First-principles data

Formula  Case  Method  Remark  ¹⁷O quadrupole coupling constant (C_Q) [MHz]
amorphous InGaZnO4 (cooled at 270 K/ps)  O atom (bonded to 1 In, 1 Ga and 2 Zn; 3.23 Å from the defect) at an O vacancy holding two H (charge +2; as one H on metal and a hydroxyl; the missing O was bonded to 1 In, 1 Ga and 2 Zn; nearest metals Ga at 1.8 Å, Zn at 2.1 Å, In at 2.3 Å, Zn at 2.5 Å and Zn at 3.3 Å)  LAK on r2SCAN geometries  such values missed their lab check; a learned potential made the glass; the sign means little, as η is near 1  -2.74